hexagonal sodium bismuthide [P6_3/mmc], (0001)-oriented surface, film 19.2 angstroms in thickness by LDA (remark: doubtful) => vacuum work function 3.02 eV
indium bismuthide, (100) slab, roughly 12 Å in thickness, outermost Bi sites occupied by As by GGA-PBEsol => vacuum work function 4.27 eV